Pd12Al3Cd [Im-3m]
functional: PET-OMat-S (machine-learned potential)
remark: doubtful: the cell and its end members may not have kept one structure
alloy formation enthalpy from the Pm-3m parent compounds Pd3Cd and Pd3Al: 8.093 meV per atom